Computed values

According to harmonic transition-state theory on optB88-vdW//rev-vdW-DF2, CH3N(C)CH2CNCH3* → CH3N(C)CH2CNCH2* + H* on Co(0001) (remark: the same calculation in rev-vdW-DF2 missed its lab check on barriers) has a log10 k_f(200 °C) in s⁻¹ of 2.1, a log10 k_f(300 °C) in s⁻¹ of 4.0, a log10 k_f(400 °C) in s⁻¹ of 5.3 and a log10 of the reverse rate constant in s⁻¹ at 300 °C, per site at unit coverages of 7.7. According to r2SCAN+rVV10//rev-vdW-DF2, CH3CH2OH adsorbed on the Ru(0001) surface (remark: the same calculation in rev-vdW-DF2 missed its lab check) has a chemisorption or physisorption energy (negative if bound) of -1.02 eV and a ΔE_f (vs. CH4(g), H2O(g), H2(g)) of 0.83 eV. According to HSE06 (partly with r2SCAN force constants) + T-matrix and Boltzmann transport, a C interstitial defect in MgO (charge state 0, 2 unpaired spins, defect concentration 1e20 cm⁻³, at 300 K in the relaxation time approximation) (remark: the same calculation in r2SCAN missed its lab check; leaves out scattering by the defect's spin or reorientation) has a frequency at which the cumulative κ_L reaches 50% of its total of 5.5 THz and a Λ_ph at 50% cumulative κ_ph of 35 nm. According to scalar-relativistic ωB97M-V, the Ti + Ta system (two neutral atoms in free space) (lowest electronic state found, unrestricted calculation) (remark: unlike r2SCAN's) has a net unpaired electron count at an internuclear distance of 1.5 Å of 3, a net unpaired electron count at an internuclear distance of 1.6 Å of 3 and a net unpaired electron count at an internuclear distance of 2 Å of 1. At the PBE0-D3(BJ)/SMD//B3LYP-D4 level, CH3C(O)OOH + SiH(OH)(GeH3)(SiH3) → CH3COOH + Si(OH)2(GeH3)(SiH3) (in water) (1 M in pure H2O, no dissociation, no explicit solvent waters) (remark: checked against only a few measurements) shows a Δ_rG(25 °C) of -425.9 kJ mol⁻¹. At the HSE06 level, interstitial As in B-Nb2O5 (C2/c) (with the pure elements as reservoirs) (remark: a lower state may be missing; an unsure finite-size correction; not checked against measurements) shows a formation energy for E_F in the middle of the band gap of -1.86 eV, a lowest-formation-energy charge state at midgap of 5 e and a formation energy (charge +5, Fermi level at VBM) of -12.29 eV. At the LDA level, wurtzite AlN with In on 33.3% of the cation sites ((0001) film at 0% biaxial strain, one quasi-random Al32In16N48 cell) (remark: not checked against measurements) shows a cell length a of 3.219 Å and a c-axis lattice parameter of 5.196 Å. At the r2SCAN+rVV10 level, the etch step (*Ge)(*Si)GeCl2 + Cl2(g) → (*Ge)GeCl3 + *SiCl (Cl2 breaking the Ge-Si back bond; once the site has reacted with 1 Cl2) on Cl-terminated Si0.5Ge0.5(100)-(2×1) with one Cl per dimer atom (at the Ge that starts bonded to Cl at 2.18, Cl at 2.27, Si at 2.44 and Ge at 2.52 Å, whose 2.44 Å bond breaks, 1.22 nm² cell) (remark: includes the strain of a crowded layer; one random arrangement of the alloy) shows a Δμ per cell along the outward normal (final minus initial surface, any gaseous product removed) of -0.15 e Å. According to a collision-limit estimate on CCSD(T)//PBE0-D3(BJ), the gas-phase reaction ReO3(OEt) → ReO3 + OEt (remark: not checked against measurements) has a log10 of the upper limit to the high-pressure-limit rate constant (s⁻¹) at 200 °C of -25.5, a log10 of the upper limit to the high-pressure-limit rate constant (s⁻¹) at 300 °C of -17.6 and a log10 of the upper limit to the high-pressure-limit rate constant (s⁻¹) at 400 °C of -12.1. According to scalar-relativistic ωB97M-V, the Ne + Xe system (two neutral atoms in free space) (lowest potential curve found, separated-atom asymptote set to zero) (remark: the same calculation in r2SCAN missed its lab check on noble gases' repulsion below 80 eV) has a pair potential V(r) at r = 1.1 Å of 62.60 eV, a pair potential V(r) at r = 1.2 Å of 42.33 eV, a pair potential V(r) at r = 1.3 Å of 29.68 eV, a pair potential V(r) at r = 1.4 Å of 21.44 eV, a pair potential V(r) at r = 1.5 Å of 15.77 eV and a pair potential V(r) at r = 1.6 Å of 11.67 eV. At the r²SCAN level, the C-Cl pair (interstitial C and Cl on Cu's site) in Cu (Fm-3m) (108-site supercell, 2.74 Å apart, sharing no host neighbours, C beside 5 Cu) shows an off-center displacement of Cl of 0.72 Å. At the PBEsol on r2SCAN geometries level, Mg at the Al position in AlRu (Pm-3m, cubic) (chemical potentials bounded by the elemental phases or spontaneous vacancy formation, competing compounds not considered) (remark: not checked against measurements) shows a Mg impurity formation energy in the Ru-rich limit, referenced to bulk Mg of 0.63 eV and a Mg impurity formation energy in the Al-rich limit, referenced to bulk Mg of 1.89 eV. At the r²SCAN level, an O vacancy holding one H in amorphous Ga-Zn oxide (Ga:Zn = 2:1) (charge state 0, H bonded to Ga (1.58 Å) and Zn (1.92 Å), closest O 2.53 Å away from H) (remark: a learned potential made the glass) shows a Bader charge of H of -0.45 e. At the HSE06 ΔSCF on r2SCAN geometries level, a Ga atom (neighbours O at 1.83, 1.86 and 1.93 Å; H at 1.58 Å; nearest metal Zn at 2.98 Å; 1.58 Å from the defect) at interstitial H (charge -1; as H on metal; nearest metals Ga at 1.6 Å, In at 2.2 Å, Zn at 3.2 Å, Zn at 3.3 Å and Zn at 3.3 Å) in amorphous multicomponent oxide with In, Ga and Zn cations in a mole ratio of 3:1:2 (remark: not checked against measurements; a learned potential made the glass; usually not the lowest form at this charge; without the cell's charged background, about 0.2 eV higher per unit of positive charge) shows a Ga 2p XPS binding energy shift vs. the mean over Ga atoms in the defect-free film of -0.36 eV. At the harmonic transition-state theory on RPBE//rev-vdW-DF2 level, the reaction WO2Cl2* + B* → WO2Cl* + BCl* on W(110) shows a log10 of the reverse rate constant in s⁻¹ at 300 °C, per site at unit coverages of 5.5. According to HSE06, a vacant O site near the interface of orthorhombic-phase Hf0.5Zr0.5O2(100) on amorphous SiO2 (5.0 Å into the amorphous SiO2 from interface 1, total charge 0, reaction: Si-Si + H2O → Si-OH + H-Si) (remark: one path at one site in one model; may include a change elsewhere in the stack; not checked against measurements) has an energy at the top of the minimum-energy path relative to the unreacted neutral site and isolated H2O of 1.18 eV.